{"formula": "F/H-terminated GaN(101̄0) surface, with one F atop every topmost Ga and one H atop every topmost N", "case": "recoil ejection of H from the surface, 5.469 eV primary knock-on atom H, 0.65 Å deeper than the outermost atom, 1 H–N bond to the slab, directed along the normal toward vacuum, 0.99 nm² cell, 0 K, one simulation", "xc": "r2SCAN molecular dynamics", "rise of the H (at 1.79 fs) [Å]": 0.53, "rise of the H (at 4.33 fs) [Å]": 1.05, "rise of the H (at 8.36 fs) [Å]": 1.56, "rise of the H (at 14.17 fs) [Å]": 2.07, "rise of the H (at 21.49 fs) [Å]": 2.58}